{"compound": "a-Si2N2O (NH2: 1.7 nm⁻², OH: 3.4 nm⁻², NH: 3.4 nm⁻²)", "system": "reaction O-H* + SiHCl3 → O-SiHCl2* + HCl, surface cell area 1.18 nm²", "method": "r2SCAN+rVV10", "remark": "this method missed its lab check on barriers; includes a surface proton's move; its edge-sharing tetrahedra may be unusually reactive; one patch of a glass that a learned potential made; the slab has a lower form", "ETS − EIS, with the adsorbed state as initial state (IS) [eV]": 0.33}
{"compound": "surface-fluorinated α-Al2O3(0001), 15.3 F nm⁻²", "system": "ligand transfer F* + BCl3 → Cl* + BFCl2, which hands Cl to a top Al atom (originally bonded to 3 O and 3 F; already with 2 Cl in place of as many F), 1.37 nm² supercell", "method": "RPBE//r2SCAN+rVV10", "remark": "r2SCAN+rVV10 missed its lab check on barriers; a lower path may exist; a surface atom is also pulled from its site; this method's largest rise lies between other states", "forward activation barrier starting from the adsorbed reactant [eV]": 0.41, "ΔETS (relative to the separated reactants) [eV]": 0.61, "Ea,rev (from the adsorbed products) [eV]": 0.57, "overall energy barrier, desorption included (largest energy rise from any state to any later state) [eV]": 1.60}
{"compound": "H-terminated Si(110) except at the reaction site", "system": "reaction Ge2H6(g) → GeH3* + GeH3* (dissociative adsorption; GeH3 goes to the Si atom and GeH3 to the Ge atom) at two bonded surface atoms (bare Si and bare Ge), 1.25 nm² supercell", "method": "HSE06-D3(BJ)//r2SCAN+rVV10 with a CCSD(T) cluster correction", "remark": "r2SCAN+rVV10 missed its lab check on barriers", "surface reaction barrier from the adsorbed reactant, E_act [eV]": 0.70, "energy of the transition state above the separated reactants [eV]": 0.18, "overall kinetic barrier (largest cumulative energy climb between any state and a later one) [eV]": 0.70}
{"compound": "β-Si3N4(0001) surface with 6.0 NH2/nm² and 6.0 NH/nm²", "system": "reaction N-SiH2Cl* + NH3 → N-SiH2(NH2)* + HCl (co-reactant's ligand exchange; following N-H* + SiH2Cl2 → N-SiH2Cl* + HCl; the grafted Si is bonded to one NH of the surface), 1.50 nm² supercell", "method": "r2SCAN+rVV10", "remark": "this method missed its lab check on barriers", "surface reaction barrier from the adsorbed reactant, E_act [eV]": 0.50, "energy of the transition state above the separated reactants [eV]": 0.18, "ΔE‡_rev (referenced to an intermediate) [eV]": 0.32, "overall activation energy, largest rise from any state to a later one, with desorption included [eV]": 0.92}
{"compound": "hydroxylated m-ZrO2(-111) with 4.5 bridging OH/nm²", "system": "reaction O-H* + MoOF4 → O-MoOF3* + HF, surface cell area 1.33 nm²", "method": "HSE06-D3(BJ)//r2SCAN+rVV10", "remark": "r2SCAN+rVV10 missed its lab check on barriers; a lower path may exist; includes a rearrangement of the surface", "ETS − EIS, with the adsorbed state as initial state (IS) [eV]": 0.82}
{"compound": "Si(111) with every top Si atom bearing a single H", "system": "etch step (*Si)3SiH + H2O(g) + H2O(g) → (*Si)3Si(OH) + H2(g) + H2O(g) (H2O replacing H, with a second H2O as the proton's relay), 1.15 nm² supercell", "method": "r2SCAN+rVV10", "remark": "this method missed its lab check on barriers", "forward activation barrier starting from the adsorbed reactant [eV]": 1.13, "ΔETS (relative to the separated reactants) [eV]": 0.63, "Ea,rev (from the adsorbed products) [eV]": 1.55, "overall energy barrier, desorption included (largest energy rise from any state to any later state) [eV]": 1.13}
{"compound": "methylated a-SiO2 (SiOCH model) with 2.8 Si-CH3 and 1.4 OH per nm²", "system": "reaction O-H* + SiMe3(NEt2) → O-SiMe3* + HNEt2 (SiMe3(NEt2) = (diethylamino)trimethylsilane), surface cell area 1.45 nm²", "method": "r2SCAN+rVV10", "remark": "this method missed its lab check on barriers; one patch of a glass that a learned potential made; the slab may have a lower form", "ETS − EIS, with the adsorbed state as initial state (IS) [eV]": 0.50, "saddle-point energy relative to the isolated reactants [eV]": -0.38}
{"compound": "Ru(0001) with 1.0 F per nm² on its terrace", "system": "etch step *RuO2 + *F → RuO2F(g) (the Ru is an adatom, and takes F from the terrace), 1.01 nm² cell", "method": "rev-vdW-DF2//r2SCAN+rVV10", "remark": "not checked against measurements; a higher saddle may lie on the way; a structure isn't fully relaxed; its electronic state is in doubt", "barrier height [eV]": 0.44, "Ea,rev (from the adsorbed products) [eV]": 0.72}
{"compound": "2×2 Al adatom structure of clean AlN(0001)", "system": "reaction C3H8(g) → CH(CH3)2* + H* (dissociative adsorption; CH(CH3)2 goes to the Al rest atom and H to the Al adatom) at an adatom and the nearest rest atom (bare Al and bare Al), 1.00 nm² supercell", "method": "rev-vdW-DF2//r2SCAN+rVV10", "remark": "r2SCAN+rVV10 missed its lab check on barriers", "surface reaction barrier from the adsorbed reactant, E_act [eV]": 1.01, "energy of the transition state above the separated reactants [eV]": 0.76, "reverse barrier [eV]": 1.24, "overall kinetic barrier (largest cumulative energy climb between any state and a later one) [eV]": 1.01}
{"compound": "amorphous InGaZnO4 with an areal OH density of 6.9 groups/nm²", "system": "reaction O-H* + O-GaMe2* → (O)2GaMe* + CH4 (later ligand exchange; following O-H* + GaMe3 → O-GaMe2* + CH4; the grafted Ga is bonded to two O of the surface), 1.16 nm² supercell", "method": "rev-vdW-DF2//r2SCAN+rVV10", "remark": "r2SCAN+rVV10 missed its lab check on barriers; one patch of a glass that a learned potential made; other bonds change too", "forward activation energy [eV]": 1.23, "activation energy of the reverse reaction starting from the adsorbed products [eV]": 0.92, "overall activation energy, largest rise from any state to a later one, with desorption included [eV]": 1.41}
{"compound": "otherwise H-saturated Ge(001)(2×1)", "system": "reaction BH3(g) → BH2* + H* (dissociative adsorption; BH2 goes to the Sn atom and H to the Ge atom) at the two atoms of one dimer (bare Ge and bare Sn), 2.56 nm² supercell", "method": "RPBE//r2SCAN+rVV10", "remark": "r2SCAN+rVV10 missed its lab check on barriers", "surface reaction barrier from the adsorbed reactant, E_act [eV]": 0.32, "energy of the transition state above the separated reactants [eV]": -0.45, "reverse barrier [eV]": 0.36}
{"compound": "unpassivated clean GaAs(110) surface", "system": "reaction Zn(CH3)2(g) → ZnCH3* + CH3* (dissociative adsorption; ZnCH3 goes to the As atom and CH3 to the Ga atom) at two bonded surface atoms (bare Ga and bare As), 1.35 nm² supercell", "method": "r2SCAN+rVV10", "remark": "this method missed its lab check on barriers; a barrierless path may exist; a lower path may exist", "surface reaction barrier from the adsorbed reactant, E_act [eV]": 0.01, "energy of the transition state above the separated reactants [eV]": -0.57, "reverse barrier [eV]": 0.80, "overall kinetic barrier (largest cumulative energy climb between any state and a later one) [eV]": 0.01}
{"compound": "pristine Pt(111)", "system": "reaction MoF6 → MoF5* + F*, surface cell area 1.07 nm²", "method": "optB88-vdW//r2SCAN+rVV10", "remark": "r2SCAN+rVV10 missed its lab check on barriers; a higher saddle may lie on the way; a structure isn't fully relaxed; its electronic state is in doubt", "ETS − EIS, with the adsorbed state as initial state (IS) [eV]": 1.04}
{"compound": "pristine Mo(110)", "system": "reaction CF3C2H4SH → C3H4F3S* + H* (by C-H scission), surface cell area 1.12 nm²", "method": "r2SCAN+rVV10", "remark": "this method missed its lab check on barriers", "ETS − EIS, with the adsorbed state as initial state (IS) [eV]": 0.59, "saddle-point energy relative to the isolated reactants [eV]": -1.32}
{"compound": "clean (-111) facet of m-HfO2", "system": "etch step CH3Cl(g) → CH3 (on 1 O) + Cl (on 1 Hf) (CH3Cl breaking its C-Cl bond), 1.31 nm² supercell", "method": "HSE06-D3(BJ)//r2SCAN+rVV10", "remark": "not checked against measurements", "forward activation barrier starting from the adsorbed reactant [eV]": 1.43, "ΔETS (relative to the separated reactants) [eV]": 0.64, "reverse barrier [eV]": 2.60, "overall barrier height, max(Ej − Ei) for state j after state i [eV]": 1.43}
{"compound": "Nb(110) bearing 4.9 terrace Cl per nm²", "system": "etch step *NbOCl2 + *Cl → NbOCl3(g) (the Nb is an adatom, and takes Cl from the terrace), 1.23 nm² supercell", "method": "r2SCAN+rVV10", "remark": "not checked against measurements; the initial surface has a lower form", "barrier height [eV]": 0.16}